- amorphous SiO2 surface with 4.1 OH groups per square nanometer, reaction (O)2Si(OEt)2* + H2O → (O)2Si(OH)(OEt)* + EtOH (co-reactant's ligand exchange; following O-H* + Si(OEt)4 → O-Si(OEt)3* + EtOH and then O-H* + O-Si(OEt)3* → (O)2Si(OEt)2* + EtOH; the grafted Si is bonded to two O of the surface), slab area 1.45 nm² per cell: transition-state theory on HSE06-D3(BJ)//r2SCAN+rVV10 with a ωB97M-V cluster correction (remark: r2SCAN+rVV10 missed its lab check on barriers; one patch of a glass that a learned potential made) log10 surface reaction rate constant (s⁻¹, from the adsorbed state, 300 °C) -0.7, log10 surface reaction rate constant (s⁻¹, from the adsorbed state, 400 °C) 0.9